Computed values

scalar-relativistic r²SCAN predicts that an isolated pair of neutral Mg and Ti atoms (lowest electronic state found, relative to the separate atoms) (remark: not checked against measurements) has an interaction energy (0.15 Å apart) of 9351.2 eV, an interaction energy (0.2 Å apart) of 5352.1 eV, an interaction energy (0.25 Å apart) of 3359.1 eV, an interaction energy (0.3 Å apart) of 2279.2 eV, an interaction energy (0.35 Å apart) of 1624.6 eV and an interaction energy (0.4 Å apart) of 1142.3 eV.
scalar-relativistic MP2 gives an isolated Mg⁰–Pb⁰ atom pair (pair energy minus the sum of the isolated-atom energies, lowest state found) (remark: not checked against measurements) an interaction energy (0.35 Å apart) of 4047.9 eV, an interaction energy (0.4 Å apart) of 2836.8 eV, an interaction energy (0.45 Å apart) of 2032.2 eV, an interaction energy (0.5 Å apart) of 1480.8 eV and an interaction energy (0.6 Å apart) of 830.7 eV.
scalar-relativistic PBE0 predicts that an isolated Ne⁰–S⁰ atom pair (pair energy minus the sum of the isolated-atom energies, lowest state found) (remark: not checked against measurements) has an interaction energy (0.1 Å apart) of 11830.2 eV, an interaction energy (0.125 Å apart) of 8306.5 eV, an interaction energy (0.15 Å apart) of 6132.5 eV, an interaction energy (0.2 Å apart) of 3630.8 eV, an interaction energy (0.25 Å apart) of 2288.4 eV and an interaction energy (0.3 Å apart) of 1516.9 eV.
scalar-relativistic LDA gives an isolated Li⁰–Se⁰ atom pair (pair energy minus the sum of the isolated-atom energies, lowest state found) (remark: not checked against measurements) an interaction energy (0.8 Å apart) of 51.10 eV, an interaction energy (0.9 Å apart) of 32.96 eV, an interaction energy (1 Å apart) of 21.91 eV, an interaction energy (1.1 Å apart) of 14.50 eV, an interaction energy (1.2 Å apart) of 9.203 eV and an interaction energy (1.3 Å apart) of 5.386 eV.
scalar-relativistic LDA gives an isolated Co⁰–Cd⁰ atom pair (pair energy minus the sum of the isolated-atom energies, lowest state found) (remark: not checked against measurements) an interaction energy (2.2 Å apart) of -0.658 eV and an interaction energy (2.4 Å apart) of -0.957 eV.
scalar-relativistic Hartree-Fock predicts that an isolated Si⁰–I⁰ atom pair (pair energy minus the sum of the isolated-atom energies, lowest state found) (remark: not checked against measurements) has an interaction energy (2 Å apart) of 0.319 eV and an interaction energy (2.2 Å apart) of -1.413 eV.
scalar-relativistic CCSD(T) predicts that an isolated Cs⁰–Pt⁰ atom pair (pair energy minus the sum of the isolated-atom energies, lowest state found) (remark: not checked against measurements) has an interaction energy (0.45 Å apart) of 6291.0 eV, an interaction energy (0.5 Å apart) of 4553.7 eV, an interaction energy (0.6 Å apart) of 2546.5 eV, an interaction energy (0.7 Å apart) of 1474.4 eV, an interaction energy (1 Å apart) of 349.4 eV and an interaction energy (1.1 Å apart) of 220.3 eV.
scalar-relativistic PBE0 gives an isolated Ge⁰–Au⁰ atom pair (pair energy minus the sum of the isolated-atom energies, lowest state found) (remark: not checked against measurements) an interaction energy (0.8 Å apart) of 527.2 eV, an interaction energy (0.9 Å apart) of 325.6 eV, an interaction energy (1 Å apart) of 204.5 eV, an interaction energy (1.1 Å apart) of 127.8 eV, an interaction energy (1.2 Å apart) of 79.63 eV and an interaction energy (1.3 Å apart) of 49.13 eV.